DFT results

crystal; symmetry; case; theory; magnetic moment on the Mn atom [μ_B]
copper; Fm-3m, cubic; Mn solute atom at the (111) surface, unreconstructed (557) slab with close-packed, square-faceted steps and 12.4 Å terraces, Mn embedded in the outermost layer on central terrace Cu sites at 7.6 Å intervals parallel to the step; PBEsol; 3.8